{"formula": "AlF6NaSr", "sg": "P312, trigonal", "xc": "PET-MAD-S 1.6 (machine-learned potential)", "G_H [GPa]": 27.71, "Hill-averaged Young's modulus [GPa]": 72.38, "elastic stiffness constant C11 [GPa]": 102.0, "elastic stiffness constant C12 [GPa]": 53.03, "elastic stiffness constant C13 [GPa]": 44.94, "elastic stiffness constant C33 [GPa]": 77.83}
{"formula": "HfFeIrIn", "sg": "F-43m", "xc": "DFT-HSE06", "G_H [GPa]": 121.7, "Hill-averaged Young's modulus [GPa]": 303.1, "elastic stiffness constant C11 [GPa]": 323.1, "elastic stiffness constant C12 [GPa]": 136.3, "elastic stiffness constant C44 [GPa]": 145.2, "VRH Poisson's ratio": 0.245}
{"formula": "Co2CuTa", "sg": "P4/mmm, tetragonal", "xc": "SevenNet-l3i5 (machine-learned potential)", "G_H [GPa]": 68.14, "Hill-averaged Young's modulus [GPa]": 185.0, "elastic stiffness constant C11 [GPa]": 327.7, "elastic stiffness constant C12 [GPa]": 102.5, "elastic stiffness constant C13 [GPa]": 203.5, "elastic stiffness constant C33 [GPa]": 293.7}
{"formula": "Br2Li2ORb2", "sg": "I4/mmm, tetragonal", "xc": "MACE-MPA-0 (machine-learned potential)", "G_H [GPa]": 8.83, "Hill-averaged Young's modulus [GPa]": 22.58, "elastic stiffness constant C11 [GPa]": 29.83, "elastic stiffness constant C12 [GPa]": 28.08, "elastic stiffness constant C13 [GPa]": 3.53, "elastic stiffness constant C33 [GPa]": 29.08}